Computed values

formula  symmetry  case  theory  remark  result
AcRhH₆  R3̄m, no. 166  -1% biaxial strain in the (0001) plane  PBEsol  -  energy difference ΔE with respect to the unstrained lattice 0.891 meV atom⁻¹; average in-plane normal stress (+ tensile, − compressive) -1.498 GPa
WMoSi₄C₆  P3m1, no. 156  -  r2SCAN  without LO-TO splitting  ω_max(Γ) 817 1/cm